According to r2SCAN on r2SCAN+rVV10 geometries, a surface Ta atom (bonded to H and 10 Ta, and to Si of the adsorbate; 0.1 Å above the adsorbate-free surface's top heavy atom) beside the adsorbed product of the step SiH4 → SiH3* + H* on adsorbate-free Ta (110) facet (adsorbate coverage of 0.81 per nm²) (remark: the product may have lower forms) has a ground-state partial charge on Ta from Bader analysis of 0.19 e and a final-state partial charge on Ta from Bader analysis, including the charge of the core hole of -0.56 e.